We ran BEEF-vdW on CdAsP [C2, no. 5] and found that its DOS within ~0.2 eV of EF is 0.310 states/eV per atom. We ran DFT-HSE06 on LaGaAsBi [C222₁, no. 20] (remark: doubtful) and found that its DOS within ~0.2 eV of EF is 0.019 states/eV per atom. When Pb2NbSnO6 [P4/mmm] is calculated with DFT (LDA) (remark: doubtful), the DOS within ~0.2 eV of EF is 0.398 states/eV per atom. We ran DFT-r2SCAN on Sn₄HgSeTe₄ [I4mm, no. 107] (+3% shear strain between [110] and [001]) and found that its DOS within ~0.2 eV of EF is 0.256 states/eV per atom, its strain energy is -2.866 meV/atom and its τ_shear is 0.019 GPa. We ran DFT-PBEsol on ordered Zr₁.₅Ti₀.₅NbGe₂ [Amm2, no. 38] (+2.25% shear strain between [001] and [010]) and found that its DOS within ~0.2 eV of EF is 0.473 states/eV per atom, its strain energy is 2.644 meV/atom and its τ_shear is 2.152 GPa. When hexagonal close-packed lithium is calculated with GW (G₀W₀@PBE), the DOS within ~0.2 eV of EF is 0.506 states/eV per atom and the Fermi velocity averaged over the Fermi surface is 7.606 10⁵ m/s. When Zr₃HfCN₃ [P4/mmm, no. 123] is calculated with DFT-r2SCAN, the DOS within ~0.2 eV of EF is 0.278 states/eV per atom. We ran DFT-r2SCAN on MoPd [Pmma, no. 51] (+1.5% biaxial strain in the (100) plane) and found that its DOS within ~0.2 eV of EF is 0.773 states/eV per atom, its Fermi velocity averaged over the Fermi surface is 3.779 10⁵ m/s, its strain energy is 9.435 meV/atom and its ⟨σ∥⟩ (tension positive) is 6.517 GPa. We ran DFT-r2SCAN on Au₃Cu₂ [R3̄m, no. 166] (on the lattice of Pt3Cu2) and found that its DOS within ~0.2 eV of EF is 0.262 states/eV per atom. We ran DFT (LDA) on VBiO₃ [Pm3̄m, no. 221] (remark: not the ground state) and found that its DOS within ~0.2 eV of EF is 0.547 states/eV per atom and its largest atomic spin magnetic moment is 0.000 μ_B. We ran DFT-HSE06 on Y₂Ag₂Al₃ [C2/m, no. 12] and found that its DOS within ~0.2 eV of EF is 0.335 states/eV per atom. We ran DFT-PBEsol on Zr2NiAsP [P63/mmc] and found that its DOS within ~0.2 eV of EF is 0.183 states/eV per atom. We ran r²SCAN+SOC on Fe₂PtPdNi₂ [P4/mmm, no. 123] and found that its DOS within ~0.2 eV of EF is 0.973 states/eV per atom, its largest atomic spin magnetic moment is 3.136 μ_B and its largest single-atom μ_orb (magnitude) is 0.062 μ_B. We ran BEEF-vdW on ZnIrCl6 [R-3] and found that its DOS within ~0.2 eV of EF is 0.707 states/eV per atom. We ran DFT-PBEsol on HgGaSe2 [I4/mcm] (at 6 GPa) and found that its DOS within ~0.2 eV of EF is 0.366 states/eV per atom. When Ta₃Ni [Pm3̄n, no. 223] is calculated with AM05, the DOS within ~0.2 eV of EF is 0.980 states/eV per atom.